DFT results

ZrTi$_{2}$Te$_{6}$ [P$\bar{3}$1m] by r2SCAN+rVV10 → elastic modulus C$_{33}$ 37.26 GPa, elastic modulus C$_{44}$ 15.10 GPa, ν$_{VRH}$ 0.227
LaBiO$_{2}$Cl$_{2}$ [P4mm] by DFT (PBEsol) → elastic modulus C$_{33}$ 88.76 GPa, elastic modulus C$_{44}$ 25.89 GPa, ν$_{VRH}$ 0.305, longitudinal wave speed c$_{L}$ in a polycrystal 4.211 km s⁻¹, transverse acoustic velocity v$_{T}$ in polycrystalline form 2.232 km s⁻¹, Debye temperature from elastic constants 280.3 K
SrMoIr [P4/nmm] by DFT (PBEsol) → elastic modulus C$_{33}$ 71.35 GPa, elastic modulus C$_{44}$ 27.67 GPa, free-carrier plasma energy averaged over all directions 3.660 eV, intraband plasma frequency ω$_{p}$ (E ∥ ab) 4.327 eV, Drude plasma energy ħω_p along the c axis 1.655 eV, bulk resistivity × MFP, directional mean 13.88 10⁻¹⁶ Ω m²
SnGeSTe [R3m] by DFT (PBEsol) → elastic modulus C$_{33}$ 54.12 GPa, elastic modulus C$_{44}$ 38.89 GPa, ν$_{VRH}$ 0.235, longitudinal wave speed c$_{L}$ in a polycrystal 3.802 km s⁻¹, transverse acoustic velocity v$_{T}$ in polycrystalline form 2.237 km s⁻¹, Debye temperature from elastic constants 252.5 K